DFT results

According to r2SCAN meta-GGA, In2GaSb3 in Cc, monoclinic (remark: doubtful: the gap is so narrow that the bands may be crossed or inverted) has a computed lowest direct bandgap of 0.113 eV.
According to r2SCAN meta-GGA, iridium triantimonide in Im-3, cubic (ε_[111] = -0.8%, uniaxial) has an a-axis lattice constant of 9.315 Å, a crystal density of 9.162 g/cm^3, an avg. NN distance rNN of 2.631 Å, a shortest Ir–X distance (X in the first shell) of 2.628 Å, a maximum first-shell bond length around iridium of 2.636 Å and a mean transverse normal strain of 0.214 %. In the lab, unstrained IrSb3 (skutterudite, Im-3) shows a = 9.247 Å (polycrystal, Rietveld X-ray diffraction) and a density of 9.35 g/cm³ (298 K, X-ray density).